First-principles data

free-standing (001) slab of monoclinic (P21/c) ZrO2 with 6 cation layers, 2×1 cell, bare, doped with 1 Nb for Zr and 1 N for O per 54 Å² cell, dopants in the middle layers by one-shot HSE06 on r2SCAN+rVV10 orbitals and geometries (remark: not checked against measurements) → energy of solution of Nb from monoclinic NbON, releasing monoclinic ZrO2 0.563 eV per Nb